Computed values

the zinc technetium fluoride ZnTcF6 (#148) was studied in DFT (r2SCAN), where its E_VBM − E_VBM(opposite spin) equals 2.10 eV and its energy separation between the spin-up and spin-down conduction band minima equals 0.91 eV.
EuI2 (Pnma) was studied in r²SCAN+rVV10, where its E_VBM − E_VBM(opposite spin) equals 2.44 eV and its energy separation between the spin-up and spin-down conduction band minima equals 0.50 eV.
Within r²SCAN+rVV10, the sodium yttrium uranium selenide Na3Y2USe6 (#12) is found to have an E_VBM − E_VBM(opposite spin) of 2.07 eV and an energy separation between the spin-up and spin-down conduction band minima of 0.18 eV.
Within r²SCAN+U+rVV10, the iron gallium chloride Fe2GaCl8 (#8) is found to have an E_VBM − E_VBM(opposite spin) of 0.52 eV and an energy separation between the spin-up and spin-down conduction band minima of 1.77 eV.
Within r²SCAN+rVV10, the aluminum americium chloride Al2AmCl8 (#13) is found to have an E_VBM − E_VBM(opposite spin) of 3.97 eV and an energy separation between the spin-up and spin-down conduction band minima of 0.33 eV.
C10H10Br2Cl4CuN2 (P-1) was studied in r²SCAN+rVV10, where its E_VBM − E_VBM(opposite spin) equals 0.23 eV and its energy separation between the spin-up and spin-down conduction band minima equals 1.37 eV.
triclinic NiV2O6 was studied in r²SCAN+U, where its E_VBM − E_VBM(opposite spin) equals 0.13 eV and its energy separation between the spin-up and spin-down conduction band minima equals 0.03 eV.
the rubidium potassium manganese chloride RbK2MnCl6 (#14) was studied in r²SCAN+U+rVV10, where its E_VBM − E_VBM(opposite spin) equals 0.52 eV and its energy separation between the spin-up and spin-down conduction band minima equals 2.65 eV.
AgCuF5 (C2/m) was studied in r²SCAN+U+rVV10, where its E_VBM − E_VBM(opposite spin) equals 0.95 eV and its energy separation between the spin-up and spin-down conduction band minima equals 0.58 eV.
the gallium americium chloride Ga2AmCl8 (#13) was studied in r²SCAN+rVV10, where its E_VBM − E_VBM(opposite spin) equals 3.88 eV and its energy separation between the spin-up and spin-down conduction band minima equals 0.16 eV.
the lanthanum zirconium oxide LaZr9O20 (#1) was studied in DFT (r2SCAN), where its E_VBM − E_VBM(opposite spin) equals 0.02 eV and its energy separation between the spin-up and spin-down conduction band minima equals 3.11 eV.
Within r²SCAN+U, the barium manganese plutonium oxide BaMnPuO6 (#163) is found to have an E_VBM − E_VBM(opposite spin) of 0.48 eV and an energy separation between the spin-up and spin-down conduction band minima of 0.83 eV.
Ni(NO3)2·4H2O (#2) was studied in r²SCAN+U+rVV10, where its E_VBM − E_VBM(opposite spin) equals 0.30 eV and its energy separation between the spin-up and spin-down conduction band minima equals 0.00 eV.
Within DFT (r2SCAN), K4Ru2H7P4O18 (#14) is found to have an E_VBM − E_VBM(opposite spin) of 0.62 eV and an energy separation between the spin-up and spin-down conduction band minima of 1.53 eV.
the manganese hafnium fluoride MnHfF6 (#12) was studied in r²SCAN+U+rVV10, where its E_VBM − E_VBM(opposite spin) equals 2.78 eV and its energy separation between the spin-up and spin-down conduction band minima equals 0.30 eV.
Within DFT (r2SCAN), hilgardite-type Eu2B5O9Br is found to have an E_VBM − E_VBM(opposite spin) of 4.64 eV and an energy separation between the spin-up and spin-down conduction band minima of 0.30 eV.
Within r²SCAN+U, Lu3U2O10 (C2/m) is found to have an E_VBM − E_VBM(opposite spin) of 1.02 eV and an energy separation between the spin-up and spin-down conduction band minima of 0.94 eV.
the yttrium molybdenum oxide Y2Mo2O7 (#88) was studied in r²SCAN+U, where its E_VBM − E_VBM(opposite spin) equals 1.97 eV and its energy separation between the spin-up and spin-down conduction band minima equals 1.27 eV.
K2RhH2F8 (P21/c) was studied in DFT (r2SCAN), where its E_VBM − E_VBM(opposite spin) equals 0.29 eV and its energy separation between the spin-up and spin-down conduction band minima equals 1.90 eV.
Within r²SCAN+U, InCrO3 (R-3) is found to have an E_VBM − E_VBM(opposite spin) of 1.48 eV and an energy separation between the spin-up and spin-down conduction band minima of 0.13 eV.
the barium magnesium cobalt fluoride BaMgCoF6 (#15) was studied in r²SCAN+U, where its E_VBM − E_VBM(opposite spin) equals 0.87 eV and its energy separation between the spin-up and spin-down conduction band minima equals 0.73 eV.
Within r²SCAN+rVV10, C14H26CuO20S2 (#2) is found to have an E_VBM − E_VBM(opposite spin) of 0.00 eV and an energy separation between the spin-up and spin-down conduction band minima of 1.64 eV.
Ba2FeV2O9 (P21/m) was studied in r²SCAN+U, where its E_VBM − E_VBM(opposite spin) equals 0.20 eV and its energy separation between the spin-up and spin-down conduction band minima equals 1.03 eV.
ZnTi2(PO4)3 (#167) was studied in r²SCAN+U, where its E_VBM − E_VBM(opposite spin) equals 2.77 eV and its energy separation between the spin-up and spin-down conduction band minima equals 1.21 eV.
Am2Zr2O7 pyrochlore was studied in DFT (r2SCAN), where its E_VBM − E_VBM(opposite spin) equals 2.30 eV and its energy separation between the spin-up and spin-down conduction band minima equals 1.16 eV.
Within DFT (r2SCAN), Cu2U3Se7 (P63) is found to have an E_VBM − E_VBM(opposite spin) of 0.04 eV and an energy separation between the spin-up and spin-down conduction band minima of 0.79 eV.
the sodium calcium plutonium bromide Na2CaPuBr8 (#10) was studied in r²SCAN+U, where its E_VBM − E_VBM(opposite spin) equals 0.01 eV and its energy separation between the spin-up and spin-down conduction band minima equals 1.19 eV.
Within r²SCAN+U, the manganese vanadium oxide Mn2VO6 (#136) is found to have an E_VBM − E_VBM(opposite spin) of 0.58 eV and an energy separation between the spin-up and spin-down conduction band minima of 1.25 eV.
the rubidium manganese fluoride Rb3MnF7 (#127) was studied in r²SCAN+U, where its E_VBM − E_VBM(opposite spin) equals 0.00 eV and its energy separation between the spin-up and spin-down conduction band minima equals 0.60 eV.
Within r²SCAN+U, the cesium rubidium plutonium bromide Cs2RbPuBr6 (#14) is found to have an E_VBM − E_VBM(opposite spin) of 1.20 eV and an energy separation between the spin-up and spin-down conduction band minima of 1.71 eV.
Rb4Np3PuS8 (R-3m) was studied in r²SCAN+rVV10, where its E_VBM − E_VBM(opposite spin) equals 0.19 eV and its energy separation between the spin-up and spin-down conduction band minima equals 0.45 eV.
Within r²SCAN+U, Na4NiPoO6 (#2) is found to have an E_VBM − E_VBM(opposite spin) of 0.53 eV and an energy separation between the spin-up and spin-down conduction band minima of 0.07 eV.